According to AM05, ZnZr$_{2}$HfO (Cmc2$_{1}$) (remark: doubtful: it includes the strain energy of another functional's geometry) has a ΔH$_{mix}$ relative to Zr$_{3}$ZnO (Cmcm) and Hf$_{3}$ZnO (Cmcm) of -1.153 meV per atom.